monoclinic HfO2 (space group P21/c), interstitial Ag, net spin 1 μB at charge 0 and 0 μB at charge -1
functional: DFT (r2SCAN)
remark: one charge is never the lowest (negative U); the host also self-traps holes; such energies were too low in their lab check
vertical emission energy if radiative (hole capture at charge -1): 2.43 eV

Pca2_1 ZrO2 (111) slab in vacuum (5 cation layers), polar axis c, with 1 × (OH⁻ added on the positive face and H⁺ added on the negative face) per 46 Å² cell
functional: one-shot HSE06 on r2SCAN+rVV10 orbitals and geometries
remark: this method missed its lab check; sensitive to the arrangement of H; the k-mesh can miss a band edge
ionisation energy (from the bulk band edge, polarization's positive face): 7.60 eV
ionisation energy (from the bulk band edge, polarization's negative face): 7.21 eV